Computed values

Compound & Symmetry & Method & Result \\
\hline
YHf$_{2}$Ga$_{2}$ & P4/mbm, tetragonal & DFT (r2SCAN) & N_4d(E$_{F}$) of Y in states/(eV·Y atom) 1.00; N_5d(E$_{F}$) of Hf in states/(eV·Hf atom) 1.03; N_4s(E$_{F}$) of Ga in states/(eV·Ga atom) 0.014; N_4p(E$_{F}$) of Ga in states/(eV·Ga atom) 0.21 \\
VNiSi & Pnma & DFT (r2SCAN) & N_3d(E$_{F}$) of V in states/(eV·V atom) 0.44; N_3d(E$_{F}$) of Ni in states/(eV·Ni atom) 0.19; N_3p(E$_{F}$) of Si in states/(eV·Si atom) 0.061 \\
Y$_{3}$SiN & Cmcm, orthorhombic & DFT (r2SCAN) & N_4d(E$_{F}$) of Y in states/(eV·Y atom) 0.72; N_3p(E$_{F}$) of Si in states/(eV·Si atom) 0.23; N_2p(E$_{F}$) of N in states/(eV·N atom) 0.046 \\
V$_{3}$Zn$_{3}$N & Fd$\bar{3}$m, cubic & DFT (r2SCAN) & N_3d(E$_{F}$) of V in states/(eV·V atom) 1.29; N_3d(E$_{F}$) of Zn in states/(eV·Zn atom) 0.018; N_2p(E$_{F}$) of N in states/(eV·N atom) 0.084 \\
FeZn$_{5}$ & Cmmm, orthorhombic & DFT (r2SCAN) & N_3d(E$_{F}$) of Fe in states/(eV·Fe atom) 0.73; N_3d(E$_{F}$) of Zn in states/(eV·Zn atom) 0.006 \\
TiFe14Al & Cmmm & DFT (r2SCAN) & N_3d(E$_{F}$) of Ti in states/(eV·Ti atom) 0.33; N_3d(E$_{F}$) of Fe in states/(eV·Fe atom) 0.46; N_3p(E$_{F}$) of Al in states/(eV·Al atom) 0.31 \\
Ta$_{4}$CoAl & P4/mcc, tetragonal & DFT (r2SCAN) & N_5d(E$_{F}$) of Ta in states/(eV·Ta atom) 0.90; N_3d(E$_{F}$) of Co in states/(eV·Co atom) 0.90; N_3p(E$_{F}$) of Al in states/(eV·Al atom) 0.20 \\
NbAu$_{4}$Zn$_{3}$ & P4/mmm, tetragonal & DFT (r2SCAN) & N_4d(E$_{F}$) of Nb in states/(eV·Nb atom) 1.20; N_5d(E$_{F}$) of Au in states/(eV·Au atom) 0.088; N_3d(E$_{F}$) of Zn in states/(eV·Zn atom) 0.005 \\
YPu$_{5}$P$_{6}$ & C2/m, monoclinic & DFT (r2SCAN) & N_4d(E$_{F}$) of Y in states/(eV·Y atom) 0.16; N_6d(E$_{F}$) of Pu in states/(eV·Pu atom) 0.19; N_5f(E$_{F}$) of Pu in states/(eV·Pu atom) 1.80; N_3p(E$_{F}$) of P in states/(eV·P atom) 0.056 \\
VMnFe$_{4}$ & P2/c, monoclinic & DFT (r2SCAN) & N_3d(E$_{F}$) of V in states/(eV·V atom) 0.85; N_3d(E$_{F}$) of Mn in states/(eV·Mn atom) 0.61; N_3d(E$_{F}$) of Fe in states/(eV·Fe atom) 0.44 \\
YPd$_{4}$Au$_{3}$O$_{12}$ & Im$\bar{3}$, cubic & DFT (r2SCAN) & N_4d(E$_{F}$) of Y in states/(eV·Y atom) 0.069; N_4d(E$_{F}$) of Pd in states/(eV·Pd atom) 1.03; N_5d(E$_{F}$) of Au in states/(eV·Au atom) 0.19; N_2p(E$_{F}$) of O in states/(eV·O atom) 0.25 \\
SrZn$_{2}$Si$_{2}$ & I4/mmm, tetragonal & DFT (r2SCAN) & N_4d(E$_{F}$) of Sr in states/(eV·Sr atom) 0.14; N_3d(E$_{F}$) of Zn in states/(eV·Zn atom) 0.008; N_3p(E$_{F}$) of Si in states/(eV·Si atom) 0.18 \\
La3MnSi2 & Pnma & DFT (r2SCAN) & N_5d(E$_{F}$) of La in states/(eV·La atom) 0.59; N_4f(E$_{F}$) of La in states/(eV·La atom) 0.054; N_3d(E$_{F}$) of Mn in states/(eV·Mn atom) 0.55; N_3p(E$_{F}$) of Si in states/(eV·Si atom) 0.095 \\
Ca$_{2}$Zn$_{6}$Ge$_{3}$ & P$\bar{6}$2m, hexagonal & DFT (r2SCAN) & N_3d(E$_{F}$) of Ca in states/(eV·Ca atom) 0.31; N_3d(E$_{F}$) of Zn in states/(eV·Zn atom) 0.006; N_4s(E$_{F}$) of Ge in states/(eV·Ge atom) 0.007; N_4p(E$_{F}$) of Ge in states/(eV·Ge atom) 0.17 \\
KNiPaTe3 & P21/m & r2SCAN+rVV10 & N_3d(E$_{F}$) of Ni in states/(eV·Ni atom) 0.21; N_6d(E$_{F}$) of Pa in states/(eV·Pa atom) 0.24; N_5f(E$_{F}$) of Pa in states/(eV·Pa atom) 1.28; N_5s(E$_{F}$) of Te in states/(eV·Te atom) 0.002; N_5p(E$_{F}$) of Te in states/(eV·Te atom) 0.057 \\
MgTi$_{4}$Ni$_{5}$ & P4/mmm, tetragonal & DFT (r2SCAN) & N_3d(E$_{F}$) of Ti in states/(eV·Ti atom) 1.38; N_3d(E$_{F}$) of Ni in states/(eV·Ni atom) 0.64 \\
La6Au2CO & P21/c & DFT (r2SCAN) & N_5d(E$_{F}$) of La in states/(eV·La atom) 0.71; N_4f(E$_{F}$) of La in states/(eV·La atom) 0.059; N_5d(E$_{F}$) of Au in states/(eV·Au atom) 0.066; N_2p(E$_{F}$) of C in states/(eV·C atom) 0.098; N_2p(E$_{F}$) of O in states/(eV·O atom) 0.022 \\
Bi2MgCrO6 & P-1 & r2SCAN+U & N_6s(E$_{F}$) of Bi in states/(eV·Bi atom) 0.016; N_6p(E$_{F}$) of Bi in states/(eV·Bi atom) 0.010; N_3d(E$_{F}$) of Cr in states/(eV·Cr atom) 0.27; N_2p(E$_{F}$) of O in states/(eV·O atom) 0.057 \\
AgGa4Se7 & Pmn21 & r2SCAN+rVV10 & N_4d(E$_{F}$) of Ag in states/(eV·Ag atom) 0.027; N_4s(E$_{F}$) of Ga in states/(eV·Ga atom) 0.002; N_4p(E$_{F}$) of Ga in states/(eV·Ga atom) 0.008; N_4p(E$_{F}$) of Se in states/(eV·Se atom) 0.094 \\
LaScZnAl & F$\bar{4}$3m, cubic & DFT (r2SCAN) & N_5d(E$_{F}$) of La in states/(eV·La atom) 0.83; N_4f(E$_{F}$) of La in states/(eV·La atom) 0.11; N_3d(E$_{F}$) of Sc in states/(eV·Sc atom) 1.24; N_3d(E$_{F}$) of Zn in states/(eV·Zn atom) 0.013; N_3p(E$_{F}$) of Al in states/(eV·Al atom) 0.17 \\
primitive tetragonal DyRh4B4 & - & DFT (r2SCAN) & N_5d(E$_{F}$) of Dy in states/(eV·Dy atom) 0.57; N_4d(E$_{F}$) of Rh in states/(eV·Rh atom) 0.56; N_2p(E$_{F}$) of B in states/(eV·B atom) 0.27 \\
HfZr8 & P6/mmm & DFT (r2SCAN) & N_5d(E$_{F}$) of Hf in states/(eV·Hf atom) 0.65; N_4d(E$_{F}$) of Zr in states/(eV·Zr atom) 0.68 \\
PrPd2As2 & I4/mmm & DFT (r2SCAN) & N_5d(E$_{F}$) of Pr in states/(eV·Pr atom) 0.35; N_4d(E$_{F}$) of Pd in states/(eV·Pd atom) 0.21; N_4s(E$_{F}$) of As in states/(eV·As atom) 0.035; N_4p(E$_{F}$) of As in states/(eV·As atom) 0.24 \\
mooihoekite Cu$_{9}$Fe$_{9}$S$_{16}$ & - & DFT (r2SCAN) & N_3d(E$_{F}$) of Cu in states/(eV·Cu atom) 0.072; N_3d(E$_{F}$) of Fe in states/(eV·Fe atom) 0.72; N_3p(E$_{F}$) of S in states/(eV·S atom) 0.10 \\